Simulation summary

When (1,3-cyclohexadiene)(p-cymene)ruthenium adsorbed on a full inhibitor layer of acetylacetone (enol) (bound by Hacac → C5H7O2* + ½ H2; 2.5 per nm²) on clean Ru(0001) (at a gas pressure of 10 Pa, in a 1.57 nm² simulation cell) is calculated with transition-state theory on optB88-vdW//r2SCAN+rVV10 (remark: not checked against measurements; with estimated vibrations), the log10 of the equilibrium site occupancy (fraction of sites) by the intact molecule at 250 °C, neglecting reactions is -4.1. We ran r2SCAN-D4//ωB97X-D3(BJ) on ReO3(NH2) → ReO2(NH2) + O (gas phase) (remark: not checked against measurements) and found that its BDE(0 K) is 6.27 eV. We ran r2SCAN with HSE06 band edges on Rh on Ge's site in diamond-cubic Ge in Fd-3m (in the growth that favours it most, with chemical potentials relative to the elements of -1.12 eV for Rh and 0 eV for Ge) (remark: an unsure finite-size correction; not checked against measurements) and found that its ΔEf(q = +1) with the Fermi energy at the VBM is 1.64 eV, its ΔEf(q = 0) with the Fermi energy at the VBM is 1.74 eV, its ΔEf(q = -1) with the Fermi energy at the VBM is 2.17 eV, its ΔEf(q = -2) with the Fermi energy at the VBM is 3.03 eV, its ΔEf(q = -3) with the Fermi energy at the VBM is 4.24 eV and its E_form (EF at midgap) is 1.74 eV. We ran rev-vdW-DF2//r2SCAN+rVV10 on the reaction Al* + 3 F* + 2 H2(g) → Al vacancy + AlH2F(g) + 2 HF(g) at a top Al atom (originally bonded to 5 F) on amorphous-phase AlF3 (cell area 1.39 nm²) (remark: r2SCAN+rVV10 missed its lab check on which materials etch; one site of one small amorphous model) and found that its net reaction energy per atom removed is 6.97 eV. When an acac overlayer on the (111) face of iridium (1.03 nm² cell, acac: acetylacetonate) is calculated with rev-vdW-DF2, the φ (coverage 1.0 nm⁻²) is 4.63 eV, the average Bader charge per adsorbate at a coverage of 1.0 nm⁻² is -0.57 e, the φ (coverage 1.9 nm⁻²) is 4.03 eV, the average Bader charge per adsorbate at a coverage of 1.9 nm⁻² is -0.63 e, the φ (coverage 2.9 nm⁻²) is 3.33 eV and the average Bader charge per adsorbate at a coverage of 2.9 nm⁻² is -0.55 e. We ran RPBE//rev-vdW-DF2 on the reaction Cu(CF3C(O)CC(CF3)O)(hfac)* → Cu(hfac)* + CF3C(O)CC(CF3)O* on Al-terminated θ-CuAl2(001) (hfac: hexafluoroacetylacetonate) (remark: the saddle has no imaginary mode on a rigid slab; the surface itself rearranges; further bonds break past the saddle) and found that its energy barrier for the surface reaction from the adsorbed initial state is 0.33 eV. We ran PBEsol on Ti_4 on the (101) surface of α-cristobalite SiO2 bearing 4.9 F atoms per nm² (minimum-energy configuration found, non-reacted with the surface) (remark: the same calculation in r2SCAN+rVV10 missed its lab check; may include a change of the surface itself; rests on an intact structure that is metastable against reacting with the surface; a cluster changed between flat and heaped in this method; its magnetic state differs between methods; the flat form isn't level) and found that its energy released per atom when isolated adatoms aggregate into the cluster (positive if exothermic) is 3.23 eV, its E_(N−1) + E1 − EN (adsorbed clusters and isolated adatom) is 4.54 eV, its formation energy per atom with respect to bulk metal is 2.36 eV, its average energy per atom needed to remove all atoms of the cluster from the surface to vacuum as free atoms is 3.46 eV and its fragmentation energy into adsorbed clusters of 2 and 2 atoms is 3.20 eV. When Br_i in Rh in Fm-3m (most favorable position, Br 6-fold coordinated by Rh) is calculated with r2SCAN, the shortest Br-Rh interatomic distance is 2.25 angstrom and the shortest distance from Br to any Rh site of the undistorted host lattice is 1.90 angstrom. We ran r2SCAN on an O atom (bonded to 1 In, 1 Ga and 2 Zn; 3.55 Å from the defect) at an O vacancy holding one H (charge -1; as H on metal; the missing O was bonded to 2 In and 1 Ga; nearest metals Ga at 1.7 Å, In at 2.1 Å, Zn at 2.7 Å, In at 3.4 Å and Zn at 3.5 Å) in In-Ga-Zn oxide (amorphous, 4:2:3 metal atomic ratio) (remark: not checked against measurements; a learned potential made the glass; it may ionize in a larger cell; metals trap two of the electrons, and in HSE06 such forms are almost never as stable as charge +1; includes a lasting rearrangement of the glass; without the cell's charged background, about 0.2 eV higher per unit of positive charge; with the core hole its sign may differ) and found that its ΔEB(O 1s, initial state) with respect to the pristine-film O average is -0.65 eV and its O 1s BE shift (initial state only, same atom, defective minus pristine) is -0.88 eV. We ran PBEsol on NaCl-type MgO with 1 Be substituted for Mg per 16 formula units ((111) film clamped to the lattice of TiN, space group Cm, pseudocubic axes a ≤ b ≤ c, single domain at 0 K and fixed strain) (remark: not checked against measurements; r2SCAN+rVV10 misses the rise in permittivity seen in real (Be,Mg)O films) and found that its relative permittivity normal to the film between −1 and +1 MV/cm is 10.4, its out-of-plane ΔP at 1 MV/cm (stiffer polarity) is 0.83 μC cm⁻² and its energy stored per unit volume at a through-thickness field of 1 MV/cm of the stiffer polarity is 0.41 J/cm³. When the aqueous Si(NH2)2(OH)-OSiH3 + HF + H3O⁺ reaction (Si–O cleavage, silicon oxynitride cluster model) (3 extra explicit H2O, [preassociated etchant] = 1 M, associative mechanism) is calculated with B3LYP-D4/C-PCM (remark: this method missed its lab check; probably overstates the barrier, as another protonated group would leave first), the rise in G at 25 °C evaluated between the same two points as the ωB97M-V barrier is 36.3 kJ mol⁻¹. We ran PBEsol on wurtzite AlN with Be on 16.7% of the cation sites and Hf on 16.7% of the cation sites (stress-free, one quasi-random Al32Be8Hf8N48 cell, single domain) (remark: the same calculation in r2SCAN+rVV10 missed its lab check) and found that its piezoelectric strain constant d33 is 17.0 pm/V, its piezoelectric strain constant d31 is -6.3 pm/V, its piezoelectric strain constant d15 is -1.8 pm/V and its d33,f with in-plane substrate clamping, along c is 10.43 pm/V. When Ru2Al3 in I4/mmm is calculated with r2SCAN, the average Bader charge of Ru is -2.85 e and the average Bader charge of Al is 1.90 e. We ran PBEsol ΔSCF on r2SCAN+rVV10 geometries on a surface O atom (bonded to H and 2 Zn; donating an H bond to O; 0.2 Å above the adsorbate-free surface's top heavy atom) beside reacted EtOH (split into C2H5O (on Zn) and H (on O)) on ZnO(0001) (wurtzite, hydroxylated, 5.6 bridging OH/nm²) (surface concentration Γ = 0.92 nm⁻²) (remark: the slab has an unscreened polarization field; the slab's own field lowers the top's lines by roughly 0.2 eV against the substrate's; other products may be lower) and found that its oxygen 1s ionisation energy referred to the adsorbate-free surface's vacuum level after calibration against a single measured line is 533.61 eV and its ΔEB(O 1s) relative to the substrate line is 0.08 eV. We ran vdW-DF2 on MoO2Cl2 adsorbed on the bare (100) facet of Cu (associative (non-dissociative) adsorption at 0.99 nm⁻²) (remark: at best metastable, as a reacted form is lower in r2SCAN+rVV10) and found that its shortest bond from adsorbate Mo to surface Cu is 2.65 angstrom. When H trapped at a vacancy in Co in P63/mmc (ferromagnetic, H next to 5 Co) is calculated with PBEsol on rescaled RPBE geometries, the binding energy of interstitial hydrogen to the vacancy excluding ZPE (positive for attraction) is 0.25 eV and the H–vacancy binding energy (relative to interstitial H, positive for attraction, including RPBE zero-point energy) is 0.27 eV. When the polar orthorhombic Pca2_1 phase of HfO2 with 12.5% of its cations replaced by Al plane by plane in adjacent planes normal to its a axis and 3.12% of its O sites vacant for charge compensation (Hf28Al4O62 supercell, cell shape and volume relaxed to zero stress) is calculated with r2SCAN+rVV10 (remark: not checked against measurements), the tr(ε∞)/3 is 4.48. When Cd on Ga's site next to a vacancy of N in wurtzite GaN in P63mc (net spin 1 μB at charge +1 and 0 μB at charge 0) is calculated with DD-r2SCAN (remark: one charge is never the lowest (negative U); such values missed their lab check), the relaxation energy in charge state +1, from the equilibrium geometry of charge state 0 is 0.73 eV, the Huang–Rhys S of the final charge state +1 after a vertical transition at the geometry of charge state 0 is 32, the ħΩ (charge +1, +1/0 configuration coordinate) is 19 meV, the relaxation energy in charge state 0, from the equilibrium geometry of charge state +1 is 0.88 eV, the Huang–Rhys S of the final charge state 0 after a vertical transition at the geometry of charge state +1 is 33 and the ħΩ (charge 0, +1/0 configuration coordinate) is 24 meV. When the N_O-Al_Hf complex in HfO2 in Pca21 (most stable geometry for each charge state) is calculated with r2SCAN (remark: not checked against measurements), the (3+/+) level relative to the valence band maximum is 1.15 eV, the pressure coefficient of the (+3/+1) transition level relative to the valence band maximum is -3 meV/GPa and the pressure coefficient of the depth of the (+3/+1) charge transition level below the conduction band edge is 14 meV/GPa. We ran r2SCAN-D4//ωB97X-D3(BJ) on the gas-phase dissociative electron attachment e⁻ + ScCl3(SMe2) → ScCl2(SMe2)⁻ + Cl (remark: not checked against measurements; a ground state's spin is unsure) and found that its thermochemical threshold at 0 K is 4.76 eV. When a surface Ti atom (bonded to H and 8 Si; 0.1 Å below the adsorbate-free surface's top heavy atom) beside intact adsorbed acetone on TiSi2(001) (Strukturbericht C54, clean surface) (surface concentration Γ = 0.64 nm⁻²) is calculated with RPBE ΔSCF on r2SCAN+rVV10 geometries (remark: its lab check passed, but had no case like this; the thin slab distorts; the surface is metastable, as it has a lower form; its calibration, in a metal, may not carry over), the Ti 2p3/2 core-level binding energy relative to EF (calibrated against one experimental peak) is 453.71 eV. We ran CCSD(T)//ωB97X-D3(BJ) on dissociative ionization of gas-phase CH3CF=CH2 by electron impact to give H⁺ + CH3CFCH + 2e⁻ (parent molecule: 2-fluoropropene) and found that its thermochemical threshold at 0 K is 18.50 eV. We ran ωB97M-V//r2SCAN+rVV10 on Si(100)-(2×1) with one OH and one H on each dimer (OH all on the same side of the row) and adsorbed BH3 (associative (non-dissociative) adsorption at 0.85 nm⁻²) (remark: not checked against measurements; counts from the monomer, though the vapour can be largely dimers) and found that its adsorption energy (negative if bound) is -1.13 eV. When gaseous As2H4 (name: diarsane) is calculated with binary-encounter-Bethe (BEB) theory on Hartree-Fock orbitals with an ωB97M-V threshold (remark: not checked against measurements), the total electron impact ionisation cross-section at 10 eV is 0.265 Å², the total electron impact ionisation cross-section at 12 eV is 0.869 Å², the total electron impact ionisation cross-section at 15 eV is 2.58 Å², the total electron impact ionisation cross-section at 20 eV is 5.13 Å², the total electron impact ionisation cross-section at 30 eV is 8.09 Å² and the total electron impact ionisation cross-section at 50 eV is 9.74 Å².